First-principles data

monoclinic NaAgF4 (C2/m, no. 12) was studied in diffusion Monte Carlo on cohesion (with LDA's fixed nodes), where its E_coh (DMC) equals 2.90 eV per atom.
monoclinic BeB7 (Cm, no. 8) was studied in diffusion Monte Carlo on cohesion (with LDA's fixed nodes), where its E_coh (DMC) equals 5.76 eV per atom.
Within diffusion Monte Carlo on cohesion (with LDA's fixed nodes), cubic antiperovskite Mg3SbN is found to have an E_coh (DMC) of 3.14 eV per atom.
Within diffusion Monte Carlo on cohesion (with LDA's fixed nodes), tetragonal ordered Be3As0.5P1.5 (P42/nmc, no. 137) is found to have an E_coh (DMC) of 3.57 eV per atom.
Within diffusion Monte Carlo on cohesion (with LDA's fixed nodes), cubic Ca3AsN is found to have an E_coh (DMC) of 3.82 eV per atom.
Within diffusion Monte Carlo on cohesion (with LDA's fixed nodes), tetragonal NaSbSe2 (P41212, no. 92) is found to have an E_coh (DMC) of 2.92 eV per atom.
Within diffusion Monte Carlo on cohesion (with LDA's fixed nodes), ScBe2CN (P3m1) is found to have an E_coh (DMC) of 5.56 eV per atom.
Within diffusion Monte Carlo on cohesion (with LDA's fixed nodes), monoclinic diiodine hexaoxide (C2/m, no. 12) is found to have an E_coh (DMC) of 2.28 eV per atom.
Within diffusion Monte Carlo on cohesion (with LDA's fixed nodes), calcite-type aluminum orthoborate (R-3c, no. 167) is found to have an E_coh (DMC) of 6.61 eV per atom.
monoclinic K3La(AsO4)2 (P21, no. 4) was studied in diffusion Monte Carlo on cohesion (with LDA's fixed nodes), where its E_coh (DMC) equals 4.85 eV per atom.
Within diffusion Monte Carlo on cohesion (with LDA's fixed nodes), trigonal CaBeAsH (P3m1, no. 156) is found to have an E_coh (DMC) of 3.44 eV per atom.
trigonal Sc2CBrCl (P3m1, no. 156) was studied in diffusion Monte Carlo on cohesion (with LDA's fixed nodes), where its E_coh (DMC) equals 5.29 eV per atom.